{"compound": "GeSiO4", "space_group": "Cmmm", "method": "MACE-MPA-0 (machine-learned potential)", "V/N [Å³ per atom]": 8.9}
{"compound": "NaBeSb", "space_group": "P63/mmc", "system": "B substituting for Be, under -1.6% of biaxial strain in the (0001) plane, 1 in 8", "method": "PBEsol", "remark": "doubtful: the moment doesn't fit the electron count, so bands are partly filled on this k-mesh", "net μ_spin per cell [μB]": 0.778, "highest spin magnetic moment among all atomic sites [μB]": 0.060}
{"compound": "STO", "space_group": "R3m", "system": "indium substitutional on titanium (In_Ti), substitution level 1/7", "method": "PBE", "cell parameter a [angstrom]": 5.631, "c lattice constant [angstrom]": 6.916, "average distance from the impurity site to the 6 nearest atoms [angstrom]": 2.120, "ΔV_atom/V_atom [%]": 2.870}
{"compound": "cryolite-type ScNa3Cl6", "system": "indium substitutional on scandium (In_Sc), substitution level 1/4", "method": "r²SCAN", "remark": "doubtful: it includes the strain energy of another functional's geometry", "substitution energy E_sub [eV]": 4.27}